{"compound": "Bi2FeAlO6", "space_group": "R3, rhombohedral", "method": "PET-OMat-S (machine-learned potential)", "remark": "without LO-TO splitting", "highest phonon wavenumber at q = 0 (without LO–TO splitting) [cm-1]": 666}
{"compound": "SbTe", "space_group": "Fm-3m", "method": "SevenNet-l3i5 (machine-learned potential)", "remark": "without LO-TO splitting", "highest phonon wavenumber at q = 0 (without LO–TO splitting) [cm-1]": 38}